Computed values

| compound | symmetry | system | method | remark | result |
|---|---|---|---|---|---|
| (100) BaSrCdAs2 surface | Cmc21 | t_film = 9.0 Å | PBEsol+D3(BJ) | - | valence band maximum below the vacuum level 3.29 eV |
| (001) ScFe4Si2 surface | P42/mnm | t_film = 5.6 Å | DFT-PBEsol | - | mean nearest-neighbor separation 2.373 angstrom; slab thickness between the outermost nuclei 3.979 angstrom; shortest nearest-neighbor distance 2.299 angstrom |
| (100) YCo2Ga2 surface | P4/nmm | t_film = 4.0 Å | DFT-r2SCAN | doubtful: it includes the strain energy of another functional's geometry | surface energy γ 1.38 J m⁻² |
| (010) SrMgZn2F8 surface | Cmmm | t_film = 10.6 Å | vdW-DF | - | valence band maximum below the vacuum level 7.61 eV |
| CaLa2RuO6 | P21/c | neutral Ca-on-Ru antisite (Ca_{Ru}), 40-atom simulation cell | DFT-r2SCAN | - | avg. 1NN radial relaxation around the defect (+ outward, − inward) 0.214 angstrom; greatest distance moved by any host atom 0.292 angstrom |
| Ag2Cu7 | I4/mmm | (110) surface, 3.9 Å film | DFT (LDA) | doubtful: it includes the strain energy of another functional's geometry | surface energy γ 1.68 J m⁻² |
| Sc4AsS4 | I4/m | - | DFT (LDA) | - | D(E) averaged from about 0.4 eV below to about 0.4 eV above EF 0.311 states/eV per atom |
| Ag4Cu3 | C2/m | (001) surface, 22.6 Å film | DFT-r2SCAN | - | D(E) averaged from about 0.2 eV below to about 0.2 eV above EF 0.291 states/eV per atom |
| (110) Ir8Cu surface | I4/mmm | t_film = 22.9 Å | DFT-r2SCAN | - | mean nearest-neighbor separation 2.656 angstrom; slab thickness between the outermost nuclei 20.86 angstrom; shortest nearest-neighbor distance 2.611 angstrom |
| Hf6Co4Si3Ge3 | Amm2 | - | SOGGA | - | E_form -0.87 eV atom⁻¹ |
| (10-11) Hf2Zr3N4 surface | P-3m1 | t_film = 5.4 Å | DFT-PBEsol | - | surface energy γ 2.34 J m⁻² |
| In4AlSb5 | I-4m2 | Te substituting for Sb (site 3 of 3), 20% Te | DFT-HSE06 | - | calculated max. energy gap near EF 0.246 eV; calculated energy of the lowest unoccupied state relative to the highest occupied state 0.000 eV |